Simulation summary

Q: What does RPBE on r2SCAN geometries give for Zn_Zr substitutional defect in amorphous Zr41Si11N48 (averaged over sites) (remark: not checked against measurements; a learned potential made the glass; some hops don't start from their lowest state; some hops differ from the host atom's; only 2 sites gave a value; sites were chosen for an easy hop of the host's atom)?
A: The impurity–vacancy binding energy with a neighboring V_Zr (positive values mean attraction) is -0.60 eV.

Q: What does PBEsol on r2SCAN geometries give for Ir_Zr substitutional defect in amorphous ZrB2 (averaged over sites) (remark: not checked against measurements; a learned potential made the glass; some hops don't start from their lowest state; some hops differ from the host atom's; sites were chosen for an easy hop of the host's atom)?
A: The impurity–vacancy binding energy with a neighboring V_Zr (positive values mean attraction) is 0.15 eV and the difference in vacancy-mediated diffusion activation energy from Zr self-diffusion, taken as barrier difference less vacancy binding energy is 0.23 eV.

Task: estimate the r2SCAN meta-GGA result for Na_Zr substitutional defect in amorphous Ni50Zr50 (averaged over sites) (remark: not checked against measurements; a learned potential made the glass; only 1 site gave a value; sites were chosen for an easy hop of the host's atom).
Answer: impurity–vacancy binding energy with a neighboring V_Zr (positive values mean attraction) 0.14 eV and E_m (hop into adjacent Zr vacancy) 0.08 eV

Task: estimate the RPBE on r2SCAN geometries result for Sn_Zr substitutional defect in amorphous Zr41Si11N48 (averaged over sites) (remark: not checked against measurements; a learned potential made the glass; some hops differ from the host atom's; sites were chosen for an easy hop of the host's atom).
Answer: impurity–vacancy binding energy with a neighboring V_Zr (positive values mean attraction) 0.20 eV